Computed values

W3CrO12 (space group Cm), at 10 GPa | HSE06 | theoretical band gap: 2.21 eV
orthorhombic C4H12CdI2N4O4 (space group Fdd2) | HSE06+D3(BJ) | theoretical band gap: 4.81 eV
trigonal Ta4Sb2AsP (space group P-3m1), lattice fixed to that of Hf4Sb2AsP | HISS | theoretical band gap: 0.00 eV
tetragonal YbCo2Ga2 (space group I4/mmm), biaxial ε_∥ = -1%, (001) plane | MN12-SX (remark: 4f levels left out) | theoretical band gap: 0.00 eV
monoclinic SeO2 (space group P2_1) | HSE06+D3(BJ) | theoretical band gap: 4.19 eV
cubic TiTaCo6 (space group Fm-3m) | HSE06 | theoretical band gap: 0.00 eV
tetragonal Tl2TeO4 (space group I4/mmm) | HSE06 | theoretical band gap: 1.91 eV
cubic Mg2SnSe4 (space group Fd-3m), biaxial ε_∥ = +1.6%, (001) plane | r²SCAN (remark: doubtful: the gap is so narrow that the bands may be crossed or inverted) | theoretical band gap: 0.02 eV